{"formula": "Mo3TeSe3", "sg": "#148", "xc": "r2SCAN+rVV10", "crystallographic density Dx [g cm⁻³]": 7.01, "decomposition energy (negative if stable) [meV per atom]": 39, "atomisation energy per atom [eV/atom]": 4.61, "D(EF) [per eV per atom]": 0.54}